1. Zr2SnC MAX phase (space group P63/mmc), temperature: 1600: PET-MAD, by classical dynamics at 300 K linear thermal expansion at 300 K in dynamics under a universal potential 9.3 10⁻⁶/K
2. RbEuS4 (space group #125): time-dependent LDA main peak of electron energy loss by TDDFT 20.3 eV
3. barium tellurite (space group #11): r2SCAN density-of-states mass of the electrons 4.35 mₑ, electron mass in the lightest direction 1.44 mₑ, electron mass in the heaviest direction 10.61 mₑ, electrons' distance to the next band at their edge 1.25 eV, density-of-states mass of the holes 5.30 mₑ, hole mass in the lightest direction 0.64 mₑ
4. CaOs2P2 (space group #139): r2SCAN volume 16.2 Å³/atom
5. TiSnF6 (space group #225): r2SCAN energy of formation -3.16 eV/atom
6. CeRuSi3 (space group #107): r2SCAN (remark: the magnetic order is undecided) largest atomic moment 0.69 μB, magnetisation 0.09 T, size of the spin polarisation at Fermi level 57 %, lead of parallel spins over the best other order 1 meV per magnetic atom
7. KLaO2 (space group #166): r2SCAN density-of-states mass of the electrons 1.88 mₑ, electron mass in the lightest direction 0.69 mₑ, electron mass in the heaviest direction 0.96 mₑ, electrons' distance to the next band at their edge 1.68 eV, density-of-states mass of the holes 11.70 mₑ, hole mass in the lightest direction 2.38 mₑ
8. thallium indium selenide (space group #166), temperature: 600, carriers: electrons, doping: 19: phonons at Γ and the response to a field (r2SCAN+rVV10) static permittivity, as AMSET was given it 34.9, polar phonon's effective energy 18 meV
9. CdIn2 (space group #139), wavelength: 4000, thickness: 10: r2SCAN mean absorption of a small sphere in water from 400 to 700 nm 3.5 μm² per μm³, mean absorption of a small sphere in water from 700 to 1350 nm 1.0 μm² per μm³, mean ε2 of the transitions between bands from 800 to 2500 nm 42.4
10. Sr2GeC3H2 (space group R-3m): r2SCAN energy of formation -0.38 eV/atom
11. Ba3Lu2O5Te (space group P4/mmm): r2SCAN density 7.18 g/cm³, energy above competing phases -5 meV/atom, cohesive energy 6.03 eV/atom
12. mercury indium selenide (space group #7): r2SCAN+rVV10 mean electron mass 0.12 m_e